Computed values

* WO3(001) (monoclinic, clean surface), ordered monolayer of C6H6O (R-OH → RO* + H*, R = phenyl, H* on a surface anion), 1.84 × 10¹⁴ molecules/cm², 1 per cell: rev-vdW-DF2 (remark: this kind of calculation missed its lab check; such tilts were far too large; protons moved, so the layer isn't quite the equation's product) chain tilt angle from the surface normal 42 deg
* (111) face of bare iridium, ordered monolayer of the phosphonic acid C11H25O3P (R-PO(OH)2 → RPO3H* + ½ H2, R = undecyl), 3.93 × 10¹⁴ molecules/cm², 1 per cell: rev-vdW-DF2 (remark: this kind of calculation missed its lab check; such tilts were far too large) chain tilt angle from the surface normal 47 deg
* bare Ta(110), ordered monolayer of the carboxylic acid C13H23F3O2 (R-COOH → RCOO* + ½ H2, R = 12,12,12-trifluorododecyl), 4.35 molecules per nm², 1 per cell: rev-vdW-DF2 (remark: this kind of calculation missed its lab check; such tilts were far too large; a carboxylate has bent over, and binds through its carbon too) chain tilt angle from the surface normal 37 deg